Simulation summary

[r2SCAN meta-GGA] a Ge vacancy near the interface of HfO2 on Ge(001), 1.8 Å into the Ge from interface 1, the upper (001) face of Ge against HfO2, at a site bonded to 4 Ge (remark: one site in one model; one charge is only metastable; the defect moves or rebonds away from this site; includes a wider rearrangement of the stack; the same calculation in HSE06 missed its lab check): Fermi energy relative to the Ge VBM at which charge states +4 and +3 are equally stable = -0.26 eV, Fermi energy relative to the Ge VBM at which charge states +3 and +2 are equally stable = -0.14 eV
[HSE06 hybrid DFT] complex of hydrogen with germanium-site boron close to where GeO2 meets (001)-oriented Ge, at a depth of 3.6 Å in the Ge from interface 1 (remark: one site in one model; this method missed its lab check): Fermi energy relative to the Ge VBM at which charge states 0 and -1 are equally stable = 0.49 eV, Fermi energy relative to the Ge VBM at which charge states -1 and -2 are equally stable = 0.64 eV